Calculated properties

- intermetallic LiMgPtIn (space group F-43m): r2SCAN+rVV10 volume per atom 16.6 Å³/atom
- Cs20K6Si6O25 (space group R3): DFT-r2SCAN volume per atom 24.8 Å³/atom